{"compound": "YCl3(OH2)(g) dissociating to YCl3(g) and H2O(g)", "method": "B2GP-PLYP-D3(BJ)//ωB97X-D3(BJ)", "remark": "not checked against measurements", "BDE(0 K) [eV]": 1.21}
{"compound": "gas-phase dissociation iPrCpH → C5H5 (SMILES [C]1=CC=CC1) + iPr", "system": "parent molecule: 1-isopropylcyclopentadiene", "method": "r2SCAN-D4//ωB97X-D3(BJ)", "remark": "not checked against measurements", "BDE(0 K) [eV]": 4.04}
{"compound": "removal of one iodine atom from an isolated RuI3 molecule to leave RuI2", "method": "CCSD(T)//ωB97X-D3(BJ)", "remark": "not checked against measurements", "BDE(0 K) [eV]": 1.62}
{"compound": "gas-phase dissociation Zr(NH2)2(NMe2)2 → Zr(NH2)2(NMe2) + NMe2", "method": "r2SCAN-D4//ωB97X-D3(BJ)", "remark": "not checked against measurements", "BDE(0 K) [eV]": 3.46}
{"compound": "the gas-phase dissociation iPrOH → CH3CHOH + CH3", "system": "parent molecule: isopropanol", "method": "r2SCAN-D4//ωB97X-D3(BJ)", "remark": "not checked against measurements", "BDE(0 K) [eV]": 3.27}
{"compound": "Ir(CO)3(NO)(g) dissociating to Ir(CO)3(g) and NO(g)", "method": "ωB97M-V//ωB97X-D3(BJ)", "remark": "not checked against measurements; far from the other functionals", "BDE(0 K) [eV]": 1.73}
{"compound": "the gas-phase dissociation AsF2 → AsF + F", "method": "B2GP-PLYP-D3(BJ)//ωB97X-D3(BJ)", "remark": "not checked against measurements", "BDE(0 K) [eV]": 4.53}
{"compound": "gas-phase dissociation BCl(NMe2) → B(NMe2) + Cl", "method": "CCSD(T)//ωB97X-D3(BJ)", "remark": "not checked against measurements", "BDE(0 K) [eV]": 3.64}
{"compound": "gas-phase dissociation AuMe(CNMe) → Au(CNMe) + CH3", "system": "CNMe: methyl isocyanide", "method": "B2GP-PLYP-D3(BJ)//ωB97X-D3(BJ)", "remark": "not checked against measurements", "BDE(0 K) [eV]": 3.50}
{"compound": "the gas-phase dissociation HfOBr2 → HfOBr + Br", "method": "CCSD(T)//ωB97X-D3(BJ)", "remark": "not checked against measurements", "BDE(0 K) [eV]": 4.32}
{"compound": "gas-phase dissociation WO2(OH)(OtBu) → WO2(OtBu) + OH", "method": "r2SCAN-D4//ωB97X-D3(BJ)", "remark": "not checked against measurements", "BDE(0 K) [eV]": 5.11}
{"compound": "the gas-phase dissociation SnMeF3 → SnMeF2 + F", "method": "B2GP-PLYP-D3(BJ)//ωB97X-D3(BJ)", "remark": "not checked against measurements", "BDE(0 K) [eV]": 4.83}
{"compound": "gas-phase dissociation HNEt2 → CH3CH2NHCH2 + CH3", "system": "parent molecule: diethylamine", "method": "CCSD(T)//ωB97X-D3(BJ)", "remark": "not checked against measurements", "BDE(0 K) [eV]": 3.47}
{"compound": "the gas-phase dissociation TiFCl2 → TiCl2 + F", "method": "r2SCAN-D4//ωB97X-D3(BJ)", "remark": "not checked against measurements", "BDE(0 K) [eV]": 6.26}
{"compound": "gas-phase dissociation ZnH(iPr) → ZnH + iPr", "method": "B2GP-PLYP-D3(BJ)//ωB97X-D3(BJ)", "remark": "not checked against measurements", "BDE(0 K) [eV]": 2.63}
{"compound": "removal of one chlorine atom from an isolated NHCl2 molecule to leave NHCl", "method": "CCSD(T)//ωB97X-D3(BJ)", "remark": "not checked against measurements", "BDE(0 K) [eV]": 1.97}